{"compound": "hexagonal WC", "space_group": "P-6m2", "method": "DFT (PBE)", "resistivity times mean free path, ρλ (along c) [10⁻¹⁶ Ω m²]": 29.98}
{"compound": "Fe2NiPtB4", "space_group": "Pm", "system": "-3% biaxial strain in the (001) plane, other dimensions held", "method": "DFT (PBEsol)", "net moment [μB/atom]": 0.05}
{"compound": "SnO", "system": "sheet", "method": "HSEsol", "ionization energy [eV]": 6.08}
{"compound": "Pb₃ZrTi₂O₉", "space_group": "#6", "system": "+4.5% shear, axes [100] and [010]", "method": "DFT (r2SCAN)", "mean distance to the nearest neighbour [Å]": 2.007, "shortest distance from Zr to its first shell of neighbours [Å]": 1.971, "longest distance from Zr to its first shell of neighbours [Å]": 2.408}
{"compound": "α-MoSi₂", "method": "DFT (PBEsol)", "lowest optical phonon at the zone centre (negative if imaginary) [cm⁻¹]": 278.6}
{"compound": "TiNb₂TaO₈", "space_group": "#6", "system": "+1.6% biaxial strain in (010), no Poisson relaxation", "method": "SevenNet-l3i5 (machine-learned potential)", "energy relative to the unstrained cell [meV/atom]": 7.455, "mean in-plane stress, positive in tension [GPa]": 5.867}
{"compound": "ordered Sn₀.₂₅Si₀.₇₅O₂", "space_group": "#71", "system": "+1.5% equibiaxial strain in (010)", "method": "r²SCAN+D3(BJ)-ATM", "volume [Å³/atom]": 9.0}
{"compound": "Cd₃HgZn₂S₆", "space_group": "#8", "method": "DFT (r2SCAN)", "mean electron mass [m_e]": 0.15}